Computed values

crystal; symmetry; system; method; remark; result
NH2- and NH-covered beta-phase Si3N4(0001) (6.0 and 6.0 per nm², respectively); -; "Si atom (in H4NSi; bonded to 2 H and N, and to N of the surface) of the adsorbed product of the step N-SiH2I* + NH3 → N-SiH2(NH2)* + HI (earlier: SiH2I2 binds at N-H and loses I as HI), adsorbate coverage of 0.67 per nm²"; r2SCAN on r2SCAN+rVV10 geometries; the product may have lower forms; "Q_Bader of Si (ground state) 2.88 e; Si Bader charge (core-hole state, incl. hole charge) 2.47 e; ΔN_Bader of the adsorbate (core-hole state minus ground state, overestimates charge transfer) 0.35"
Ir; Fm-3m; free-standing 0.41 nm thick (110) film, 3 atomic layers, 300 K, current along [001]; PBEsol on rescaled r2SCAN geometries; not checked against measurements; "ballistic Landauer conductance per width 7.65 G₀/nm; ballistic conductance per unit area 1.46 ×10¹⁵ S/m²; ballistic conductance per unit area relative to bulk 0.708; fraction of bulk conductivity at the same constant scattering time 0.377"